According to r2SCAN meta-GGA, Rh (rhodium metal) (Fm-3m, no. 225) (under hydrostatic tension) (remark: run without spin, though a magnetic state lies lower at the highest stress) has a length of the most stretched Rh–Rh bond at 0% mean linear strain of 2.687 Å, a length of the most stretched Rh–Rh bond at 0.8% mean linear strain of 2.709 Å, a length of the most stretched Rh–Rh bond at 2% mean linear strain of 2.741 Å, a length of the most stretched Rh–Rh bond at 4% mean linear strain of 2.795 Å, a length of the most stretched Rh–Rh bond at 6% mean linear strain of 2.848 Å and a length of the most stretched Rh–Rh bond at 8% mean linear strain of 2.902 Å.